Simulation summary

According to r2SCAN, ScHf3O6 in Cmm2 has a formation energy of -3.41 eV per atom.
At the r2SCAN level, Cs2Rb6K6Si4Te3F24 in R-3m shows a formation energy of -2.98 eV per atom.
According to PBEsol, Hf2Fe3Si in P63/mmc has a formation energy of -0.61 eV per atom.
As measured, Li2ZrO3 (C2/c) has a formation enthalpy of -1762.3 kJ/mol (298 K). According to HSE06, monoclinic Li2ZrO3 in C2/c has a formation energy of -2.84 eV per atom.
According to r2SCAN, Ir19Al16Si26 in I4/mmm has a formation energy of -0.64 eV per atom.
According to r2SCAN, TaNi4Pb in F-43m has a formation energy of 0.04 eV per atom.
At the r2SCAN level, Rb2CaSbO3F3 in R3m shows a formation energy of -2.62 eV per atom.
At the r2SCAN level, KSr15MgAl7Nb8O48 in R3m shows a formation energy of -3.19 eV per atom.